* PdAu3In3Sn3 in P3m1, neutral Sn vacancy (4-fold site), 30-atom cell: r2SCAN+rVV10 (remark: doubtful) DOS within ~0.4 eV of E<sub>F</sub> 0.353 states/eV per atom
* CuAlTiS<sub>4</sub> in Imma, No. 74, neutral v<sub>S</sub> center (next to 1 Al, 1 Cu and 2 Ti), 28-site supercell: DFT-LDA DOS within ~0.4 eV of E<sub>F</sub> 0.381 states/eV per atom